Relaxed structures from a DFT study of interstitial Li at the As core of the 30° Shockley partial in GaAs (F-43m)

They can include metastable forms and reference structures, such as a clean host or a free molecule. Learned potentials proposed many of the starting structures, and made any amorphous part.

The defect in the dipole's cell (As288Ga288Li, charge +1), relaxed in r2SCAN:
577
Lattice="21.4436 -19.6645 0.9696 20.3312 19.6645 -0.8532 0 0 16.0337" pbc="T T T"
As 12.495 9.41 -0.361
Ga 28.723 10.218 -0.286
As 17.2 6.134 -0.184
As 24.153 6.119 -0.153
Ga 19.523 6.941 -0.152
Ga 26.459 6.932 -0.206
As 19.49 9.393 -0.164
As 26.427 9.384 -0.209
Ga 14.833 10.217 -0.233
Ga 21.807 10.202 -0.158
As 14.856 12.676 -0.206
Ga 17.272 3.685 -0.12
Ga 24.221 3.667 -0.099
As 21.803 12.657 -0.122
Ga 17.188 13.487 -0.132
Ga 24.111 13.467 -0.149
As 24.127 15.922 -0.072
Ga 15.223 0.412 0.049
Ga 22.028 0.397 0.044
As 17.251 15.943 -0.046
Ga 19.58 16.776 -0.018
Ga 26.861 -2.859 0.236
As 12.975 -0.463 0.158
Ga 12.989 -2.93 0.286
As 29.294 -6.934 0.401
As 31.643 -3.585 0.394
Ga 10.728 -6.31 0.469
Ga 31.623 -6.065 0.495
As 10.754 -3.895 0.474
As 8.391 -7.011 0.597
Ga 6.091 -2.934 0.728
Ga 34 -2.807 0.861
As 6.109 -0.457 0.922
Ga 3.876 0.444 0.977
As 41.224 -0.425 1.101
Ga 38.933 0.412 1.161
As 4.21 2.884 1.207
As 34.163 -0.366 1.279
Ga 6.556 3.701 1.309
As 6.635 6.152 1.369
Ga 34.488 3.746 1.506
As 34.525 6.189 1.536
Ga 8.982 6.937 1.562
Ga 11.329 10.258 1.618
As 11.433 2.813 1.691
As 32.19 2.993 1.675
As 13.693 6.136 1.722
Ga 29.909 6.992 1.672
As 29.891 9.432 1.694
As 9.579 -0.613 1.768
Ga 13.752 3.684 1.8
Ga 27.681 3.675 1.849
As 27.623 6.131 1.79
Ga 16.025 6.95 1.806
As 16.003 9.404 1.785
As 22.962 9.386 1.842
Ga 18.33 10.213 1.838
Ga 25.272 10.196 1.804
As 25.262 12.648 1.836
As 18.436 2.856 1.909
As 25.383 2.852 1.909
Ga 20.75 3.67 1.918
As 20.682 6.122 1.861
Ga 22.996 6.933 1.852
As 18.34 12.669 1.875
Ga 20.659 13.484 1.894
As 23.22 -0.422 2.046
As 30.043 -0.41 1.954
Ga 25.521 0.4 2.008
As 20.706 15.941 1.979
Ga 23.019 16.77 1.962
As 16.278 -0.416 2.111
Ga 11.764 0.401 2.082
Ga 18.579 0.408 2.067
As 18.728 -16.789 2.209
Ga 21.037 -15.956 2.178
As 21.043 -3.687 2.189
Ga 16.411 -2.87 2.214
Ga 23.356 -2.873 2.191
As 21.103 -13.501 2.252
Ga 16.496 -12.669 2.312
Ga 23.419 -12.68 2.264
As 16.5 -10.219 2.335
As 23.447 -10.226 2.289
Ga 18.808 -9.405 2.291
Ga 25.77 -9.411 2.333
As 18.788 -6.953 2.273
As 25.766 -6.957 2.306
Ga 21.1 -6.139 2.257
As 14.117 -3.706 2.307
As 28.052 -3.679 2.284
Ga 30.373 -2.821 2.32
Ga 14.155 -6.162 2.352
Ga 28.092 -6.133 2.378
Ga 9.552 -3.011 2.405
Ga 32.17 0.653 2.377
As 30.449 -10.255 2.483
Ga 11.875 -9.444 2.466
As 11.86 -6.999 2.495
As 32.794 -6.933 2.535
Ga 7.234 -6.212 2.618
As 7.252 -3.765 2.676
Ga 35.136 -6.148 2.757
As 35.191 -3.692 2.843
Ga 7.499 0.417 2.771
Ga 37.546 -2.89 2.938
As 2.821 -0.428 2.986
Ga 0.538 0.421 3.041
As 37.79 -0.437 3.147
Ga 35.507 0.366 3.244
As 7.797 2.83 3.271
As 35.616 2.855 3.46
Ga 10.172 3.599 3.613
As 10.166 6.079 3.595
Ga 33.378 6.987 3.56
As 12.496 9.41 3.649
Ga 31.084 3.844 3.689
As 31.05 6.259 3.679
Ga 12.497 6.939 3.7
Ga 28.737 10.217 3.719
As 14.931 2.856 3.843
As 28.842 2.858 3.841
As 17.194 6.127 3.825
Ga 26.466 6.943 3.799
As 19.492 9.393 3.844
As 26.432 9.395 3.798
Ga 14.83 10.224 3.777
As 14.847 12.684 3.806
As 21.919 2.851 3.932
Ga 17.26 3.674 3.893
Ga 24.223 3.667 3.907
As 24.161 6.121 3.854
Ga 19.517 6.939 3.858
Ga 21.81 10.207 3.851
As 21.816 12.664 3.885
Ga 17.18 13.488 3.882
Ga 24.129 13.481 3.858
As 24.179 15.943 3.932
Ga 22.063 0.401 4.04
Ga 28.914 0.378 3.979
As 17.232 15.944 3.975
Ga 19.559 16.774 3.997
As 19.767 -0.419 4.061
As 26.628 -0.424 4.056
Ga 15.06 0.412 4.084
As 22.179 -16.783 4.175
Ga 17.576 -15.963 4.232
Ga 24.503 -15.948 4.191
As 17.577 -3.69 4.216
As 24.531 -3.694 4.219
Ga 19.88 -2.87 4.183
As 12.734 -0.436 4.198
As 17.637 -13.505 4.299
As 24.58 -13.495 4.27
Ga 19.945 -12.682 4.265
Ga 26.909 -12.68 4.336
As 19.963 -10.226 4.292
Ga 22.278 -9.41 4.29
As 15.327 -6.964 4.34
As 22.264 -6.956 4.27
Ga 17.63 -6.143 4.279
Ga 24.585 -6.146 4.295
Ga 12.94 -2.887 4.299
Ga 26.849 -2.867 4.252
As 13.048 -10.241 4.437
As 26.949 -10.221 4.351
Ga 15.347 -9.413 4.351
As 29.298 -6.932 4.408
As 31.66 -3.583 4.399
Ga 29.283 -9.402 4.459
Ga 10.669 -6.145 4.486
Ga 31.63 -6.064 4.5
As 10.636 -3.661 4.497
As 8.384 -6.998 4.606
Ga 6.165 -2.909 4.725
As 6.411 -0.443 4.827
Ga 34.04 -2.845 4.854
Ga 4.084 0.418 4.942
Ga 32.256 0.648 4.86
As 41.147 -0.426 5.133
Ga 38.86 0.416 5.205
As 4.245 2.874 5.205
As 34.38 -0.432 5.275
Ga 6.587 3.685 5.267
As 6.646 6.143 5.367
Ga 34.51 3.752 5.485
As 34.533 6.192 5.544
As 32.228 2.973 5.638
Ga 8.985 6.94 5.556
Ga 11.329 10.262 5.624
As 11.389 2.789 5.71
As 13.681 6.118 5.732
Ga 29.903 7.001 5.71
As 29.889 9.439 5.715
Ga 13.729 3.657 5.812
Ga 27.672 3.68 5.827
As 27.617 6.136 5.798
Ga 16.016 6.94 5.813
As 16 9.397 5.79
Ga 18.328 10.208 5.845
Ga 25.271 10.192 5.813
As 25.257 12.643 5.85
As 30.243 -0.353 5.948
As 18.443 2.857 5.913
As 25.376 2.852 5.918
Ga 20.755 3.67 5.925
As 20.685 6.122 5.867
Ga 22.998 6.932 5.857
As 22.962 9.384 5.85
As 18.343 12.664 5.879
Ga 20.663 13.484 5.897
Ga 18.597 0.408 6.038
Ga 25.483 0.399 6.046
As 20.715 15.941 5.976
Ga 23.029 16.777 5.953
As 16.303 -0.421 6.056
As 23.193 -0.425 6.073
As 18.714 -16.786 6.222
Ga 21.027 -15.953 6.19
As 21.039 -3.688 6.203
Ga 16.412 -2.874 6.207
Ga 23.351 -2.875 6.203
As 21.098 -13.499 6.262
Ga 16.501 -12.666 6.319
Ga 23.415 -12.674 6.273
As 16.502 -10.217 6.348
As 23.448 -10.22 6.298
Ga 18.809 -9.404 6.302
Ga 25.774 -9.406 6.344
As 18.786 -6.952 6.287
As 25.775 -6.949 6.314
Ga 14.16 -6.164 6.345
Ga 21.098 -6.14 6.269
As 14.119 -3.709 6.283
As 28.075 -3.66 6.288
Ga 30.401 -2.784 6.318
Ga 11.626 0.388 6.269
Ga 11.875 -9.447 6.441
As 11.864 -7.004 6.435
Ga 28.103 -6.12 6.383
As 30.451 -10.253 6.489
As 32.791 -6.93 6.546
Ga 7.227 -6.221 6.634
Ga 9.522 -3.012 6.623
As 7.225 -3.778 6.716
Ga 35.131 -6.145 6.777
As 35.175 -3.687 6.879
As 2.867 -0.419 6.916
Ga 7.353 0.433 6.948
Ga 37.525 -2.877 6.959
Ga 0.576 0.421 6.994
As 37.705 -0.418 7.204
As 9.518 -0.616 7.251
Ga 35.409 0.444 7.335
As 7.763 2.852 7.287
As 35.599 2.901 7.481
Ga 10.15 3.619 7.619
As 10.158 6.092 7.601
Ga 33.371 6.992 7.567
Ga 31.086 3.725 7.675
As 31.07 6.178 7.677
Ga 12.494 6.944 7.704
As 12.497 9.413 7.655
Ga 28.723 10.219 7.73
As 14.956 2.855 7.844
As 28.814 2.882 7.839
As 17.201 6.135 7.831
Ga 26.459 6.932 7.811
As 26.427 9.384 7.807
Ga 14.834 10.22 7.783
As 14.857 12.678 7.811
Ga 29 0.438 7.912
As 21.916 2.849 7.943
Ga 17.27 3.685 7.895
Ga 24.221 3.667 7.918
As 24.153 6.119 7.864
Ga 19.523 6.942 7.864
As 19.492 9.395 7.853
Ga 21.808 10.205 7.859
As 21.805 12.66 7.895
Ga 17.189 13.489 7.885
Ga 24.114 13.472 7.867
As 24.135 15.929 7.942
As 26.7 -0.412 8.032
As 17.252 15.944 7.971
Ga 19.581 16.777 7.999
As 19.725 -0.417 8.078
Ga 15.219 0.416 8.065
Ga 22.028 0.397 8.06
As 22.189 -16.784 8.174
Ga 17.576 -15.958 8.248
Ga 24.513 -15.951 8.181
As 17.561 -3.686 8.225
As 24.541 -3.686 8.225
Ga 19.867 -2.868 8.193
As 12.972 -0.455 8.154
As 17.636 -13.501 8.311
As 24.584 -13.498 8.27
Ga 19.945 -12.68 8.276
Ga 26.916 -12.692 8.334
As 19.966 -10.225 8.301
Ga 22.281 -9.407 8.299
As 22.27 -6.954 8.278
Ga 17.618 -6.14 8.289
Ga 24.591 -6.14 8.301
Ga 12.988 -2.919 8.303
Ga 26.861 -2.859 8.252
As 13.027 -10.222 8.446
As 26.951 -10.23 8.359
Ga 15.336 -9.413 8.36
As 15.311 -6.96 8.351
As 29.294 -6.933 8.417
As 31.643 -3.584 8.411
Ga 29.281 -9.403 8.464
Ga 10.729 -6.31 8.486
Ga 31.623 -6.064 8.511
As 10.758 -3.898 8.49
As 8.392 -7.01 8.613
Ga 6.098 -2.913 8.737
Ga 34 -2.806 8.878
As 6.13 -0.432 8.869
Ga 3.892 0.441 8.985
As 41.224 -0.424 9.119
Ga 38.932 0.412 9.178
As 4.21 2.883 9.225
As 34.163 -0.365 9.296
Ga 6.556 3.696 9.251
As 6.637 6.147 9.39
Ga 34.488 3.746 9.523
As 34.525 6.189 9.553
Ga 8.98 6.947 9.56
Ga 11.331 10.261 9.631
As 11.444 2.813 9.677
As 32.19 2.993 9.692
As 13.697 6.138 9.733
Ga 29.909 6.992 9.688
As 29.891 9.432 9.711
As 9.589 -0.627 9.776
Ga 13.76 3.686 9.803
As 27.623 6.131 9.807
Ga 16.028 6.952 9.82
As 16.005 9.406 9.801
Ga 25.272 10.197 9.821
As 18.438 2.856 9.923
As 25.383 2.853 9.926
Ga 20.752 3.67 9.935
Ga 27.681 3.675 9.866
As 20.683 6.122 9.877
Ga 22.996 6.934 9.869
As 22.963 9.387 9.859
Ga 18.332 10.215 9.854
As 18.341 12.67 9.892
As 25.263 12.65 9.852
Ga 20.661 13.485 9.91
As 30.043 -0.41 9.971
Ga 25.521 0.4 10.024
As 20.709 15.942 9.995
Ga 23.023 16.77 9.976
As 16.283 -0.417 10.123
As 23.22 -0.422 10.063
Ga 11.771 0.398 10.084
Ga 18.582 0.408 10.082
As 18.728 -16.789 10.226
Ga 21.036 -15.955 10.193
As 21.043 -3.686 10.205
Ga 16.412 -2.871 10.231
Ga 23.356 -2.872 10.207
As 21.103 -13.501 10.269
Ga 16.495 -12.669 10.329
Ga 23.419 -12.68 10.278
As 23.447 -10.226 10.306
Ga 18.808 -9.405 10.307
Ga 25.77 -9.412 10.349
As 18.788 -6.953 10.289
As 25.767 -6.957 10.322
Ga 21.1 -6.139 10.273
As 14.118 -3.706 10.32
As 28.052 -3.679 10.301
Ga 30.373 -2.821 10.337
As 16.5 -10.219 10.352
Ga 14.156 -6.162 10.368
Ga 28.092 -6.133 10.394
Ga 9.557 -3.019 10.422
Ga 32.17 0.653 10.394
As 30.449 -10.247 10.498
Ga 11.876 -9.445 10.483
As 11.862 -7.001 10.511
As 32.794 -6.93 10.551
Ga 7.233 -6.208 10.632
As 7.252 -3.76 10.686
Ga 7.491 0.401 10.736
Ga 35.137 -6.147 10.773
As 35.191 -3.691 10.86
Ga 37.546 -2.889 10.955
As 2.83 -0.428 10.994
Ga 0.544 0.421 11.055
As 37.79 -0.436 11.165
Ga 35.507 0.366 11.261
As 7.81 2.839 11.278
As 35.616 2.855 11.477
Ga 10.206 3.662 11.568
As 10.17 6.117 11.607
Ga 33.378 6.987 11.578
Ga 31.084 3.844 11.706
As 31.05 6.259 11.696
Ga 12.511 6.949 11.71
As 12.5 9.417 11.665
Ga 28.737 10.218 11.735
As 14.937 2.851 11.849
As 17.195 6.127 11.841
Ga 26.467 6.943 11.816
As 26.432 9.396 11.814
Ga 14.834 10.227 11.792
As 14.849 12.687 11.823
As 21.92 2.851 11.949
As 28.842 2.858 11.858
Ga 17.267 3.675 11.908
Ga 24.223 3.668 11.924
As 24.161 6.122 11.87
Ga 19.519 6.939 11.874
As 19.493 9.394 11.861
Ga 21.811 10.208 11.867
As 21.817 12.666 11.902
Ga 17.182 13.49 11.899
Ga 24.131 13.482 11.874
As 24.18 15.945 11.948
Ga 28.914 0.378 11.996
As 17.234 15.945 11.992
Ga 19.561 16.775 12.013
As 19.768 -0.419 12.078
As 26.628 -0.424 12.073
Ga 15.073 0.408 12.098
Ga 22.064 0.401 12.057
As 22.179 -16.782 12.191
Ga 17.575 -15.963 12.249
Ga 24.5 -15.944 12.202
As 17.578 -3.691 12.232
As 24.531 -3.693 12.235
Ga 19.881 -2.87 12.2
As 12.744 -0.44 12.203
As 17.637 -13.504 12.316
As 24.579 -13.493 12.287
Ga 19.945 -12.682 12.281
Ga 26.907 -12.679 12.349
As 19.963 -10.226 12.309
Ga 22.278 -9.409 12.306
As 22.264 -6.956 12.287
Ga 17.631 -6.144 12.295
Ga 24.585 -6.145 12.311
Ga 12.945 -2.894 12.314
Ga 26.849 -2.867 12.269
As 26.949 -10.221 12.368
Ga 15.348 -9.414 12.368
As 15.327 -6.965 12.356
As 29.298 -6.931 12.425
As 31.66 -3.583 12.416
As 13.049 -10.241 12.455
Ga 29.282 -9.402 12.476
Ga 10.671 -6.152 12.503
Ga 31.63 -6.064 12.517
As 10.64 -3.667 12.512
As 8.383 -6.996 12.621
Ga 6.169 -2.915 12.738
As 6.415 -0.438 12.835
Ga 34.04 -2.845 12.871
Ga 32.256 0.648 12.877
Ga 4.077 0.42 12.955
As 41.152 -0.425 13.148
Ga 38.863 0.415 13.221
As 4.237 2.875 13.219
As 34.38 -0.432 13.292
Li 9.046 1.621 13.349
Ga 6.568 3.698 13.283
As 6.646 6.15 13.385
Ga 34.51 3.751 13.502
As 34.533 6.192 13.561
Ga 8.984 6.943 13.581
Ga 11.331 10.262 13.642
As 11.401 2.8 13.729
As 32.228 2.973 13.655
Ga 29.903 7.001 13.727
As 29.889 9.439 13.731
Ga 13.778 3.667 13.826
Ga 27.672 3.68 13.844
As 13.68 6.122 13.751
As 27.618 6.136 13.815
Ga 16.02 6.94 13.83
As 16 9.397 13.807
Ga 25.271 10.191 13.83
As 18.443 2.856 13.931
As 25.376 2.853 13.935
Ga 20.756 3.67 13.942
As 20.685 6.122 13.884
Ga 22.998 6.932 13.874
As 22.961 9.384 13.867
Ga 18.329 10.208 13.862
As 25.256 12.643 13.867
As 18.343 12.664 13.896
Ga 20.663 13.484 13.914
As 30.243 -0.353 13.965
As 20.716 15.941 13.992
Ga 23.03 16.775 13.97
As 16.306 -0.423 14.074
As 23.193 -0.425 14.09
Ga 18.6 0.407 14.056
Ga 25.484 0.399 14.063
As 18.714 -16.786 14.239
Ga 21.027 -15.953 14.206
As 21.04 -3.688 14.22
Ga 16.415 -2.876 14.225
Ga 23.352 -2.874 14.22
As 21.098 -13.499 14.279
Ga 16.501 -12.667 14.336
Ga 23.414 -12.672 14.289
As 23.447 -10.219 14.315
Ga 18.809 -9.405 14.319
As 18.786 -6.953 14.304
As 25.775 -6.948 14.331
Ga 21.098 -6.14 14.285
As 14.121 -3.711 14.3
As 28.076 -3.66 14.305
Ga 30.402 -2.784 14.335
Ga 11.674 0.365 14.29
As 16.502 -10.217 14.365
Ga 25.773 -9.404 14.36
Ga 14.162 -6.166 14.362
Ga 28.103 -6.12 14.401
As 30.451 -10.251 14.507
Ga 11.876 -9.448 14.458
As 11.865 -7.004 14.454
As 32.791 -6.93 14.563
Ga 9.523 -3.024 14.632
Ga 7.227 -6.224 14.651
As 7.223 -3.778 14.734
Ga 35.132 -6.145 14.794
As 35.175 -3.688 14.896
As 2.871 -0.42 14.934
Ga 37.526 -2.878 14.976
Ga 0.577 0.421 15.011
Ga 7.271 0.383 15.035
As 37.706 -0.418 15.22
As 9.503 -0.619 15.266
As 7.733 2.845 15.322
Ga 35.41 0.444 15.352
As 35.599 2.901 15.498
As 10.153 6.089 15.623
Ga 33.371 6.992 15.584
Ga 10.161 3.617 15.671
Ga 31.086 3.725 15.692
As 31.07 6.178 15.694
Ga 12.494 6.939 15.729
Ga 29.001 0.438 15.929
As 14.954 2.852 15.872
As 28.814 2.882 15.856
As 26.7 -0.412 16.049
As 21.915 2.849 15.961
As 19.725 -0.418 16.097
As 22.189 -16.783 16.191
Ga 24.512 -15.948 16.202
As 17.562 -3.687 16.244
As 24.541 -3.686 16.242
Ga 19.867 -2.869 16.21
Ga 17.576 -15.958 16.265
As 17.636 -13.501 16.328
As 24.582 -13.496 16.286
Ga 19.945 -12.68 16.293
As 19.966 -10.225 16.318
Ga 22.281 -9.407 16.317
As 22.27 -6.953 16.295
Ga 17.619 -6.141 16.306
Ga 24.591 -6.139 16.318
Ga 26.912 -12.688 16.353
As 26.95 -10.227 16.375
Ga 15.336 -9.413 16.377
As 15.312 -6.96 16.369
As 13.027 -10.222 16.463
Ga 29.282 -9.405 16.485
